Q: What does DFT-r2SCAN give for Ag2AlMgZn (P3m1, no. 156)?
A: The average imaginary part of the interband relative permittivity (800–2500 nm) is 13.

Q: What does DFT-r2SCAN give for Au6Ba2GaIn (C2/m, no. 12)?
A: The average imaginary part of the interband relative permittivity (800–2500 nm) is 41.

Q: What does DFT-r2SCAN give for CuGa4Rh5 (P4/mmm, no. 123)?
A: The average imaginary part of the interband relative permittivity (800–2500 nm) is 28.

Task: estimate the DFT-r2SCAN result for As3La2Pd4Sb (P-4m2, no. 115).
Answer: average imaginary part of the interband relative permittivity (800–2500 nm) 30

Task: estimate the DFT-r2SCAN result for Cu2GeInLa (P4/nmm, no. 129).
Answer: average imaginary part of the interband relative permittivity (800–2500 nm) 23

Q: What does DFT-r2SCAN give for GeSnY2Zn (Pmmn, no. 59)?
A: The average imaginary part of the interband relative permittivity (800–2500 nm) is 23.

Task: estimate the DFT-r2SCAN result for YTa2Al4 (I4/mmm).
Answer: average imaginary part of the interband relative permittivity (800–2500 nm) 28

Task: estimate the DFT-r2SCAN result for Ba2RhPtSn4 (Amm2).
Answer: average imaginary part of the interband relative permittivity (800–2500 nm) 20